At the rVV10 level, Sr2Mg2PdPtSi4 (C222, orthorhombic) (+0.75% biaxial strain parallel to (100)) shows a density of states within about 0.2 eV of the Fermi energy of 0.334 states/eV per atom, a strain energy of 0.987 meV atom⁻¹ and a direction-averaged in-plane stress σip (positive for tension) of 1.124 GPa.

According to LDA (VWN), FeIr2Rh (I-4m2, tetragonal) (at 6 GPa) has a density of states within about 0.2 eV of the Fermi energy of 1.158 states/eV per atom, a mean Fermi speed of 3.561 10⁵ m/s, a spin polarization ratio near the Fermi energy of -0.72 % and a largest single-site spin moment (m_max) of 2.315 Bohr magnetons.

At the vdW-DF3-opt1 level, ZrIrP (P-62m, hexagonal) shows a density of states within about 0.2 eV of the Fermi energy of 0.700 states/eV per atom.

According to rSCAN, ScTi2PtN (I4/mcm, tetragonal) (remark: doubtful: the average over energy may be far from the value at the Fermi level itself, and can even change the other way) has a density of states within about 0.2 eV of the Fermi energy of 0.380 states/eV per atom.

At the LDA level, Hf2SSe2Te (P3m1, trigonal) shows a density of states within about 0.2 eV of the Fermi energy of 0.221 states/eV per atom.

At the LDA level, Zr2PdNiZn2In2 (P-4m2, tetragonal) shows a density of states within about 0.2 eV of the Fermi energy of 0.372 states/eV per atom.

At the HSE12s level, La4SnGe3 (Cm, monoclinic) ((010) biaxial strain, ε∥ = -3%, ε⊥ = 0) shows a density of states within about 0.2 eV of the Fermi energy of 0.699 states/eV per atom, a strain energy of 29.03 meV atom⁻¹ and a direction-averaged in-plane stress σip (positive for tension) of -5.812 GPa.

At the v2-sregTM level, TaRuCo (P63/mmc, hexagonal) ([0001] axis strained uniaxially by -3%) shows a density of states within about 0.2 eV of the Fermi energy of 0.630 states/eV per atom.